- Al(acac)(CH₃)₂* → Al(CH₃)₂* + acac* on Cu(111), acac: acetylacetonate: harmonic transition-state theory on RPBE//rev-vdW-DF2 (remark: DFT didn't follow the whole path; the reactant is unbound in this method, so this means little) log10(k1/s⁻¹), forward step, T = 200 °C -8.7, log10(k1/s⁻¹), forward step, T = 300 °C -4.9, log10(k1/s⁻¹), forward step, T = 400 °C -2.3
- 4H-SiC, Mg_Si-Fᵢ associate, 4H polytype, charge +1, spin 1, on the quasi-cubic site of Si, about Cs symmetry, nucleus: Si with 4 C at 1.85 to 1.89 Å, 1.85 Å from the atom with the most spin, mean of 2 alike, the higher in isotropic coupling's size of 2 such: DD-PBE0 on HSE06 geometries net unpaired spin inside the atomic Voronoi polyhedron 0.002 electrons
- SiO₂ on InGaZnO₄ (both amorphous, model 2), Si atom (bonded to 4 O at 1.58 to 1.79 Å; 5.2 Å from the defect's centre; 4.5 Å into the amorphous SiO2 from the interface) at an O vacancy with added 2 H (charge +4; 0.2 Å into the amorphous SiO2 from the interface) in a stack: HSE06 ΔSCF (remark: atoms' shifts narrowly missed their lab check; one small model of the interface; atoms move off their sites; the passivant doesn't stay bonded at the defect; the frozen core made Si's shifts 12% too large in test molecules) defect-induced shift in the Si 2p binding energy of the same atom 3.45 eV
- (101) face of alpha-cristobalite SiO₂ carrying 4.9 hydroxyls per square nanometre as single silanols, C atom (bonded to 3 H and C; one of 4 alike) of intact adsorbed Zr(OEt)4, surface coverage 0.61 nm⁻²: HSE06 ΔSCF on r2SCAN+rVV10 geometries (remark: not checked against measurements) core-level C 1s binding-energy shift (relative to C bonded to 3 H and C in gaseous Zr(OEt)4) -0.17 eV
- amorphous indium gallium oxide with an atomic In:Ga ratio of 1:1, O atom (bonded to 2 In and 1 Ga; 2.79 Å from the defect) at interstitial H (charge -1; as H on metal; nearest metals In at 1.7 Å, Ga at 2.7 Å, In at 2.8 Å, Ga at 2.8 Å and Ga at 3.4 Å): LAK on r2SCAN geometries (remark: such values missed their lab check; a learned potential made the glass; usually not the lowest form at this charge) ¹⁷O quadrupole coupling C_Q (eQV_zz/h) 4.56 MHz
- OH-terminated m-HfO₂(1̄11) (terminal OH: 2.3 nm⁻², bridging OH: 2.3 nm⁻²), F atom (bonded to Ta, and to Hf of the surface; F-Ta 2.05 Å, F-surface Hf 2.13 Å) of intact adsorbed TaF5, surface coverage 0.76 nm⁻²: HSE06 ΔSCF on r2SCAN+rVV10 geometries (remark: not checked against measurements; partly dissociated, with a bond stretched by over 18%; a bond of the surface opens) ΔBE F 1s vs. gaseous TaF₅ reference averaged over 5 F atoms bonded to Ta -2.32 eV
- monoclinic Ga₂O₃, Li_Ga-V_O associate, charge +2, spin 1, on the Ga site with 4 O at a mean 1.84 Å and the O site with 3 Ga at a mean 1.91 Å, about Cs symmetry, nucleus: O with 1 Li at 1.84 Å and 2 Ga at 1.89 to 2.02 Å, with the most spin, mean of 2 alike: DD-PBE0 on HSE06 geometries ¹⁷O isotropic hyperfine coupling constant -29.6 MHz, ¹⁷O anisotropic HFCC A_aniso (A∥ = A_iso + 2A_aniso) -62.3 MHz, CQ(¹⁷O) -12.3 MHz, net unpaired spin inside the atomic Voronoi polyhedron 0.812 electrons
- a-InGaZnO (In:Ga:Zn = 1:3:2), In atom (bonded to 6 O; 3.93 Å from the defect) at interstitial H (charge -1; as H on metal; nearest metals Zn at 1.8 Å, In at 2.0 Å, Zn at 2.0 Å, Ga at 3.1 Å and Zn at 3.6 Å): DFT (r2SCAN) (remark: not checked against measurements; a learned potential made the glass; usually not the lowest form at this charge; includes a lasting rearrangement of the glass; without the cell's charged background, about 0.2 eV higher per unit of positive charge; with the core hole its sign may differ) ΔEB(In 1s, initial state) with respect to the pristine-film In average 0.24 eV, change in the atom's initial-state In 1s binding energy on introducing the defect -0.03 eV
- tetragonal SrTiO₃ [I4/mcm, #140], point defect Os_Ti, charge -1, spin 1/2, about C4h symmetry, nucleus: Os with 6 O at 1.99 to 2.02 Å, part of the defect and with the most spin: r2SCAN on HSE06 geometries (remark: some of the distortion may be the host's own) net unpaired spin inside the atomic Voronoi polyhedron 0.730 electrons
- α-CaF₂, Na_Ca-V_Ca associate, at the global minimum of its migration energy profile: DFT (r2SCAN) (remark: the pair may not be bound; an unsure charge correction; not checked against measurements) relaxation volume at charge -3, Fermi level at the top of the valence band 24.0 Å3, defect relaxation volume in charge state -3 at EF = E_CBM -8.3 Å3
- amorphous indium zinc oxide with an atomic In:Zn ratio of 1:2, In atom (bonded to 5 O; 2.64 Å from the defect) at interstitial H (charge +1; as a hydroxyl; nearest metals Zn at 2.4 Å, Zn at 2.4 Å, Zn at 2.5 Å, Zn at 2.6 Å and In at 2.6 Å): LAK on r2SCAN geometries (remark: such values missed their lab check, which had only other elements; a learned potential made the glass) C_Q(¹¹⁵In) 372 MHz
- PdSi [Pnma], MnP-type structure, axes b < a < c, in shear on (001) along [010], other stresses relaxed: DFT (r2SCAN) (remark: the structure may change to another form before the highest stress; past the first instability in r2SCAN) ΔV/V0 at shear strain γ = 31.5% 1.4 %
- amorphous indium gallium oxide with an atomic In:Ga ratio of 2:1, Ga atom (bonded to 4 O; 3.09 Å from the defect) at interstitial H (charge +1; as a hydroxyl; nearest metals In at 2.5 Å, In at 2.7 Å, In at 2.7 Å, In at 2.8 Å and In at 2.9 Å): LAK on r2SCAN geometries (remark: such values missed their lab check; a learned potential made the glass) ⁷¹Ga quadrupolar coupling constant C_Q 15.7 MHz
- AlN, Sc_Al-Y_Al associate, lowest-energy configuration for each charge state: hybrid DFT (HSE06) (remark: the pair may not be bound; not checked against measurements) ε(+1/0) − E_VBM at ΔV/V = -1.5% (hydrostatic) 0.107 eV, ε(+1/0) − E_VBM at ΔV/V = +1.5% (hydrostatic) 0.097 eV, defect level E(+1/0) − Ev, (001) biaxial strain of -2% 0.304 eV, (+1/0) charge transition level above the VBM at -1% strain under uniaxial stress along [100], most favorable defect orientation 0.150 eV, (+1/0) charge transition level above the VBM at +1% strain under uniaxial stress along [100], most favorable defect orientation 0.073 eV
- a-InGaZnO₄ at a low density of 4.75 g/cm³, Zn atom (bonded to 4 O; 3.06 Å from the defect) at an O vacancy holding one H (charge +1; as H on metal; the missing O was bonded to 2 In and 1 Ga; nearest metals Ga at 1.7 Å, In at 2.2 Å, In at 2.3 Å, Ga at 3.0 Å and Zn at 3.1 Å): HSE06 on r2SCAN geometries (remark: such values missed their lab check; a learned potential made the glass) nuclear quadrupole coupling constant C_Q of ⁶⁷Zn 26.9 MHz
- aqueous-phase rupture of the Si–O linkage by HF in gallium silicate modeled as the cluster SiF₃-OGa(OH)₂(H₂O), associative pathway, 3 additional explicit waters, etchant concentration 1 mol/L: ωB97M-V/SMD//B3LYP-D4 (remark: this method missed its lab check; includes the metal's uptake of water; the metal may hold too few waters; forms with a further bridge, which can be much lower, were left out) G(reactant complex) − G(separated reactants) at 25 °C -9.2 kJ/mol, ΔG‡(TS1) vs. separated reactants (Si–F formation, 25 °C) 4.6 kJ/mol, G_rel of the 1st intermediate (adduct, T = 25 °C, referenced to separated reactants) -25.4 kJ/mol, Gibbs energy ΔG of transition state 2 (transfer of hydrogen) relative to the infinitely separated reactants at 25 °C -14.6 kJ/mol, free energy of intermediate 2 (an adduct) with respect to the isolated reactants at 25 °C -19.1 kJ/mol, free-energy change at 25 °C on going from the isolated reactants to the third transition state (formation of the Si-O bond) -0.6 kJ/mol
- diamond(100)-(2×1), with one H on each dimer atom, after adsorbing 2.0 O per nm², removal of one surface atom as CH(g), 1.01 nm² cell: HSE06//r2SCAN+rVV10 (remark: not checked against measurements; a rebuilt layer, which a real surface needn't reach; an upper bound) removal energy at the easiest site found, with any ligands taken from the surface 8.52 eV
- adsorbate-free W₂N(001) (tetragonal, β-Mo₂N prototype), ordered monolayer of the thiol C8H18S (R-SH → RS* + ½ H2, R = octyl), molecules packed at 3.64 per nm², 2 to a cell: r2SCAN+rVV10 on rev-vdW-DF2 geometries (remark: not checked against measurements) bare-substrate work function 3.92 eV
- pre-reactive complex for the protonolysis reaction WOF₄ + H₂O₂ → WO(OOH)F₃ + HF in the gas phase, singlet state: r2SCAN-D4//ωB97X-D3(BJ) (remark: not checked against measurements) relative enthalpy at 298 K (vs. separated reactants) -67.9 kJ/mol
- extra Ag atom in borosilicate glass with four B to 15 Si, defect charge 0, energetically preferred site of each cell, arithmetic mean over cells: DFT (r2SCAN) (remark: not checked against measurements; the glass is a bond-switching model) solution energy with bulk silver as the reference state 2.62 eV, solution energy relative to an isolated Ag atom -0.25 eV
- amorphous Ga-Zn oxide (Ga:Zn = 1:1), O atom (bonded to 2 Ga and 1 Zn; 3.08 Å from the defect) at an O vacancy holding one H (charge -1; as H on metal; the missing O was bonded to 1 Ga and 2 Zn; nearest metals Ga at 1.7 Å, Zn at 2.0 Å, Zn at 2.3 Å, Zn at 2.8 Å and Ga at 3.6 Å): LAK on r2SCAN geometries (remark: such values missed their lab check; a learned potential made the glass; it may ionize in a larger cell; metals trap two of the electrons) ¹⁷O quadrupole coupling C_Q (eQV_zz/h) 4.54 MHz
- metathesis reaction WHF₅ + AlH₃ → WH₂F₄ + AlH₂F in the gas phase: ωB97M-V//ωB97X-D3(BJ) (remark: not checked against measurements; one step's saddle wasn't found in DFT) ΔHTS (298 K, singlet, step 2 of 2, vs. separated reactants) -153.7 kJ/mol
- chlorinated α-Al₂O₃ (0001) surface with 5.1 terminal Cl and 5.1 bridging OH per nm², reaction O-H* + SiH2Cl2 → O-SiH2Cl* + HCl (first ligand exchange), simulation cell of area 1.37 nm²: transition-state theory on RPBE//r2SCAN+rVV10 (remark: r2SCAN+rVV10 missed its lab check on barriers) log_10 r for barrier crossing from the gas phase (r in s⁻¹ per unoccupied site, p = 1 Torr, T = 100 °C) -44.5, log_10 r for barrier crossing from the gas phase (r in s⁻¹ per unoccupied site, p = 1 Torr, T = 200 °C) -35.1, log_10 r for barrier crossing from the gas phase (r in s⁻¹ per unoccupied site, p = 1 Torr, T = 300 °C) -28.9, log_10 r for barrier crossing from the gas phase (r in s⁻¹ per unoccupied site, p = 1 Torr, T = 400 °C) -24.6
- gaseous FeCpH(CO), name: carbonyl(cyclopentadienyl)hydridoiron: binary-encounter-Bethe (BEB) theory on G0W0 levels//ωB97X-D3(BJ) (remark: not checked against measurements) σ_ion (total, electron impact, 50 eV) 17.4 Å², σ_ion (total, electron impact, 70 eV) 18.8 Å², σ_ion (total, electron impact, 100 eV) 18.8 Å², σ_ion (total, electron impact, 200 eV) 15.7 Å², σ_ion (total, electron impact, 500 eV) 9.66 Å², σ_ion (total, electron impact, 1000 eV) 5.99 Å²